Simulation summary

[r²SCAN] YScIrZn in F-43m, (110) surface, d_slab = 9.5 Å: work function Φ = 3.35 eV
[BEEF-vdW] MnCu4S5 in I-4, (100) surface, 16.2 Å film: work function Φ = 5.86 eV
[GGA-PBEsol] MnCo4 in I4/m, (101) surface, d_slab = 8.7 Å: work function Φ = 4.52 eV
[LDA] Ca3WN3 in P63/m, (0001) surface, 12.5 Å film: work function Φ = 2.13 eV